First-principles data

Pt-Ni compound PtNi5 (space group P4/mmm), (110) surface, 7.3 Å thick film
functional: HSE06
remark: doubtful: the run may have ended in a false, metastable or unconverged electronic or spin state
density of states within about 0.2 eV of the Fermi level: 0.206 states/eV per atom
spin polarisation near the Fermi level: 6.09 %
largest spin moment on one atom: 1.340 μB

VCo2NiSi5 (space group Imm2), (100) surface, 7.5 Å film
functional: r²SCAN
density of states within about 0.2 eV of the Fermi level: 0.357 states/eV per atom

La4YGa5 (space group P4/mmm), (101) surface, 14.4 Å film
functional: PBEsol
surface energy: 1.21 J/m2

ZrTe2S6 (space group C2/m), Bi at the Te position, 1-in-6 replacement
functional: r2SCAN+D3(BJ)
lattice constant a: 11.99 Å
lattice constant b: 3.735 Å
lattice constant c: 10.68 Å
mean distance from the doped site to its 6 nearest neighbours: 2.778 Å
change in volume per atom: -0.071 %

Nb-Au compound Nb3Au (space group P4/mmm)
functional: HSE06
density of states within about 0.2 eV of the Fermi level: 0.711 states/eV per atom
mean Fermi velocity: 4.801 10⁵ m/s

HfNb2CN2 (space group I4mm), (100) surface, 9.4 Å thick film
functional: HSE06
density of states within about 0.2 eV of the Fermi level: 0.242 states/eV per atom

Au-Sn-Bi compound Au6Sn2Bi (space group C2/c)
functional: r²SCAN
shortest distance between two atoms: 2.714 Å

BaLaS2F (space group P4/nmm), (100) surface, 4.2 Å thick film
functional: PBEsol
electron affinity: 3.16 eV

MoSSe (space group Pnnm)
functional: r2SCAN+D3(BJ)
volume: 19.2 Å³/atom

Al3B2N4P (space group Imm2)
functional: TM
density of states within about 0.4 eV of the Fermi level: 0.086 states/eV per atom

Zr-Mo compound Zr5Mo (space group P4/mmm), Mn at the Zr position (next to 4 Mo and 9 Zr), 1-in-20 replacement
functional: r²SCAN
substitution energy: 0.21 eV

zirconium nitride (ZrN) (space group I4/mmm), neutral missing Zr atom, 32-atom supercell at +1.6% equibiaxial strain parallel to (001), Zr-rich growth conditions
functional: PET-MAD-S 1.6 (machine-learned potential)
formation energy: 2.97 eV